| Compound | Case | Functional | Remark | Bader charge of C (ground state) [e] | Bader charge of C (with the core hole, counting its charge) [e] | Adsorbate's gain of Bader electrons with the core hole (which overstates the charge transfer) |
|---|---|---|---|---|---|---|
| surface-hydroxylated anatase TiO$_2$(001) (4.7 OH_t/nm²) | C atom (bonded to 2 H, C and S) of intact adsorbed HexSH, coverage 0.78 × 10¹⁴ cm⁻² | r²SCAN on r²SCAN+rVV10 geometries | the real surface's full reconstruction is left out | -0.07 | -1.08 | 0.13 |